{"compound": "NbO (niobium monoxide)", "space_group": "Pm-3m", "system": "H substituting for O, 1/12 substitution", "method": "HSE06", "energy of substitution [eV]": 5.0}
{"compound": "Ca2Rh2As", "space_group": "P-1", "system": "Bi substituting for As, 1 in 6", "method": "PET-OMat-S (machine-learned potential)", "energy of substitution [eV]": 1.1}
{"compound": "C2N5Zr7", "space_group": "P-1", "system": "P substituting for N (site 1 of 3), 1/10 substitution", "method": "HSE06", "DOS near EF (about ±0.4 eV) [states/eV per atom]": 0.254}
{"compound": "SeSiU", "space_group": "I4/mmm", "method": "rev-vdW-DF2+SOC", "theoretical band-gap energy [eV]": 0.0}